gaseous CrCl2 / ωB97M-V//PBE0-D3(BJ) / ground-state spin multiplicity (2S+1): 5
H2S on an initially clean (110) surface of GaAs, undissociated, 0.74 molecules/nm² / r2SCAN+rVV10 / Bader charge on the adsorbate (net, positive for electron loss): 0.04 e / vacuum energy level shift on adsorption: -0.19 eV
reaction SiH3CH3* → SiH2CH3* + H* on Si-terminated ZrSi2(021) (axes c < a < b) / harmonic transition-state theory on rev-vdW-DF2 (remark: this method missed its lab check on barriers; DFT didn't follow the whole path) / log10(k1/s⁻¹), forward step, T = 200 °C: 10.1 / log10(k1/s⁻¹), forward step, T = 300 °C: 10.5 / log10(k1/s⁻¹), forward step, T = 400 °C: 10.8 / log10 of the site-normalized backward rate constant in s⁻¹ at unit coverages, 300 °C: -0.3 / log10 γ at 300 °C, γ = reaction probability per gas-surface collision: -1.3
bare Si(100), with buckled dimers (p(2×2)), reaction ZrCl4 → ZrCl3* + Cl* (dissociative adsorption), 1.18 nm² cell / rev-vdW-DF2//r2SCAN+rVV10 (remark: not checked against measurements) / reactant adsorption energy (negative if bound): -1.57 eV / ΔE_rxn (separated reactants → product): -1.56 eV / reaction energy (from the separated reactants to the product, at the best site found): -2.15 eV
clean (110) surface of tungsten, reaction MeSO3H → CH3O3S* + H* (by C-H scission; MeSO3H = methanesulfonic acid), supercell area of 1.13 nm² / rev-vdW-DF2//r2SCAN+rVV10 (remark: r2SCAN+rVV10 missed its lab check on barriers; a lower path may exist; a lower, reacted state exists) / activation energy from the adsorbed state: 0.59 eV
amorphous SiO2 with 4.1 OH/nm², reaction BuPO3H2 → O2P(OH)Bu* + H* (by O-H scission, opening one of the surface's Si-O bonds; BuPO3H2 = butylphosphonic acid), supercell area of 1.45 nm² / r2SCAN+rVV10 (remark: this method missed its lab check on barriers; an unconfirmed saddle; one patch of a glass that a learned potential made; the slab has a lower form) / activation energy from the adsorbed state: 0.46 eV / saddle-point energy relative to the isolated reactants: -1.16 eV
Cu2MgLa [P63/mmc], cell and coordinates from the r²SCAN meta-GGA / LAK + Boltzmann transport with a constant relaxation time (remark: the same calculation in r2SCAN missed its lab check on Hall coefficients for a constant mean free path; so anisotropic that a polycrystal's value can lie far from the mean) / ordinary RH (B ∥ a, B → 0, 295 K): 1.98 ×10⁻¹⁰ m³/C / ordinary Hall resistivity per unit field ρH/B at 295 K for weak B along c (negative for electron-like conduction): 1.49 ×10⁻¹⁰ m³/C / direction-averaged ordinary low-field Hall coefficient RH at 295 K (negative for electrons): 1.82 ×10⁻¹⁰ m³/C
amorphous In-Ga-Zn oxide (In:Ga:Zn = 4:2:3), Ga atom (neighbours O at 1.81, 1.81 and 1.97 Å; H at 1.58 Å; nearest metal In at 2.91 Å; 1.58 Å from the defect) at an O vacancy holding one H (charge +1; as H on metal; the missing O was bonded to 1 In, 1 Ga and 1 Zn; nearest metals Ga at 2.0 Å, Zn at 2.0 Å, In at 2.2 Å, In at 3.2 Å and In at 3.3 Å) / LAK ΔSCF on r2SCAN geometries (remark: not checked against measurements; a learned potential made the glass; includes a lasting rearrangement of the glass; without the cell's charged background, about 0.2 eV higher per unit of positive charge) / Ga 2p core-level binding energy shift relative to the Ga average in the defect-free film: 0.36 eV
V_O + N near the interface of a-HfO2 on a-InGaZn4O7, distance from interface 2 into the amorphous InGaZn4O7: 0.9 Å / HSE (remark: one site in one model; a nearby site is lower; a lower state of another sort isn't counted; a lower structure may be missing; includes a wider rearrangement of the stack; not checked against measurements) / passivation energy with respect to molecular N2 for EF at midgap of amorphous InGaZn4O7 (exothermic < 0): -2.32 eV / reaction energy of passivation by NH3 with release of 3/2 H2, Fermi level at midgap of amorphous InGaZn4O7 (negative = exothermic): -1.21 eV
m-ZrO2 (-111) slab in vacuum (P21/c, 5 cation layers), εxx = εyy = -3%, clean slab / one-shot HSE06 on r2SCAN+rVV10 orbitals and geometries (remark: not checked against measurements; the k-mesh can miss a band edge) / depth of the bulk conduction band minimum below the mean vacuum level of the two faces: 2.71 eV
the gas-phase reaction [GaEtCl2]2 → 2 GaEtCl2 / a collision-limit estimate on r2SCAN-D4//PBE0-D3(BJ) (remark: not checked against measurements) / upper limit of log10 k∞ (k∞ in s⁻¹) at 200 °C: 7.9 / upper limit of log10 k∞ (k∞ in s⁻¹) at 300 °C: 10.0 / upper limit of log10 k∞ (k∞ in s⁻¹) at 400 °C: 11.4
the aqueous cleavage of the Si-Br bond of Si(SiH3)3-Br (a cluster model of silicon after a halogen's etch) by water, 3 further explicit waters, in pure water, an alternative to the lowest path found, direct path with no adduct / LC-ωPBE-D3(BJ)/SMD//B3LYP-D4 (remark: this method missed its lab check; rough, as a constrained structure stands in for a saddle) / ΔG‡ at 25 °C (maximum rise in G from the reactants or any prior minimum): 28.1 kJ/mol
wurtzite Al0.75Sc0.25N co-doped with Mg on 2.08% of cation sites and O on 2.08% of anion sites, fully relaxed, single Al35Sc12MgN47O SQS / r2SCAN+rVV10 (remark: not checked against measurements) / a-axis lattice constant: 3.222 Å / lattice constant c: 5.006 Å
Ru(0001) surface with a 1/4 ML p(2×2) oxygen adlayer in hcp hollow sites, I atom (bonded to Si) of intact adsorbed SiH2I2, at a coverage of 0.99/nm² / r2SCAN on r2SCAN+rVV10 geometries (remark: at best metastable, as a reacted form is lower) / ground-state Bader charge of I: -0.52 e
underdense amorphous InGaZnO4 of density 5.24 g/cm³, O atom (bonded to 1 In and 2 Ga; 2.90 Å from the defect) at interstitial H (charge -1; as H on metal; nearest metals Zn at 1.8 Å, In at 1.9 Å, In at 2.8 Å, Ga at 2.8 Å and In at 3.1 Å) / r²SCAN (remark: such values missed their lab check; a learned potential made the glass; usually not the lowest form at this charge; the sign means little, as η is near 1) / C_Q (e²qQ/h) of ¹⁷O: -5.98 MHz / ηQ: 0.95
the gas-phase ion-pair formation e⁻ + Si(SiH3)F2 → Si(SiH3)F⁺ + F⁻ + e⁻ / PBE0-D3(BJ)//ωB97X-D3(BJ) (remark: not checked against measurements) / thermodynamic threshold energy at 0 K: 10.31 eV